zinc-blende GaAs (F-43m), Mg on Ga's site next to a vacancy of As, charge +1, spin 1/2, about C3v symmetry, nucleus: Ga with 3 As at 2.42 to 2.43 Å, with the most spin, mean of 3 alike; DD-PBE0 on HSE06 geometries (remark: this charge is never the stable one; not fully relaxed); N↑ − N↓ in the atom's Voronoi cell: 0.174 electrons
Ge(111) capped by a monolayer of Br, one on each topmost Ge, etch step (*Ge)3GeBr + H2O(g) + H2O(g) → (*Ge)3Ge(OH) + HBr(g) + H2O(g) (H2O replacing Br, with a second H2O as the proton's relay), surface unit cell of 1.25 nm²; r²SCAN+rVV10; germanium-oxygen distance in the transition-state geometry, for the bond that forms: 1.85 angstrom; oxygen-hydrogen distance in the transition-state geometry, for the bond that forms: 1.06 angstrom; bromine-hydrogen distance in the transition-state geometry, for the bond that forms: 1.95 angstrom; O–H distance at the saddle point, shorter of two bonds broken by the reaction: 1.05 angstrom; O-H interatomic distance at the saddle point, longer of two bonds the reaction breaks: 1.46 angstrom; Ge-Br separation at the saddle point (bond broken in the reaction): 3.12 angstrom
amorphous indium gallium zinc oxide with an atomic ratio of In:Ga:Zn = 1:3:6, Zn atom (bonded to 4 O; 2.21 Å from the defect) at an O vacancy (charge +2; the missing O was bonded to 1 In, 1 Ga and 2 Zn; nearest metals Ga at 2.2 Å, Zn at 2.2 Å, Zn at 2.3 Å, In at 2.5 Å and Zn at 2.9 Å); r2SCAN (remark: such values missed their lab check; a learned potential made the glass); nuclear quadrupole coupling constant C_Q of ⁶⁷Zn: 23.4 MHz; EFG tensor asymmetry: 0.32
baddeleyite (ZrO2), vanadium substituting for Zr, charge -1, spin 1, about C1 symmetry, nucleus: O with 2 Zr at 2.03 to 2.05 Å and 1 V at 2.05 Å, 2.05 Å from the atom with the most spin; HSE06; isotropic ¹⁷O HFCC: 0.75 MHz; A_dip(¹⁷O) (A∥ = A_iso + 2A_dip): 1.02 MHz; N↑ − N↓ in the atom's Voronoi cell: 0.007 electrons; p contribution to the site's PAW-sphere spin magnetisation: -0.006 electrons
heavily Si-doped GaAlAs2 (P-4m2) with 6.25% substitution on the Ga sublattice (6.8×10²⁰ cm⁻³), ordered-alloy model without spin-orbit coupling, periodic arrangement of neutral dopant atoms, undoped bulk r2SCAN cell dimensions; TASK on r²SCAN geometries (remark: not checked against measurements); band velocity at E_F normalised to the undoped value after correction for band folding by the dopant array: 0.97; band-unfolding weight on the Fermi surface: 87 %; Si character of the band at the Fermi surface: 8.3 %; site-projected band weight at the Fermi surface (replaced atom, before doping): 3.2 %
a single Al adatom at a B step (with a triangular microfacet), with Mg in every second site of its edge, of Al(111); transition-state theory on PBEsol with r²SCAN+rVV10's prefactor (remark: the same calculation in r2SCAN+rVV10 missed its lab check on barriers; the added element's arrangement is assumed); Γ_edge per path for hops along the step foot at 25 °C: 23000 s⁻¹; Γ_edge per path for hops along the step foot at 100 °C: 1.1e+06 s⁻¹; Γ_edge per path for hops along the step foot at 250 °C: 8.2e+07 s⁻¹; Γ_edge per path for hops along the step foot at 400 °C: 9.2e+08 s⁻¹
N-decorated Σ19 (116)/[1-10] STGB in BCC W, solute in interstitial positions, 1.62 per nm² of boundary area; r²SCAN + Landauer transport (remark: this method missed its lab check on pure metals' clean boundaries; may not be converged); solute-induced increase in specific grain boundary resistance: -0.15 fΩ m²; RA: 1.15 fΩ m²; mean probability of electron backscattering at the interface: 50.3 %; G/A (Landauer): 0.4365 ×10¹⁵ S/m²
a-InGaZnO4 model prepared by cooling at 3 K/ps, O atom (bonded to 1 In, 1 Ga and 2 Zn; 2.13 Å from the defect) at interstitial H (charge -1; as a hydroxyl; nearest metals Ga at 2.4 Å, Ga at 2.4 Å, Zn at 2.6 Å, Ga at 3.2 Å and Ga at 3.3 Å); r2SCAN (remark: such values missed their lab check; a learned potential made the glass; it may ionize in a larger cell; metals trap two of the electrons, and in HSE06 such forms are almost never as stable as charge +1); ¹⁷O quadrupole coupling constant (C_Q): 2.31 MHz; EFG tensor asymmetry: 0.84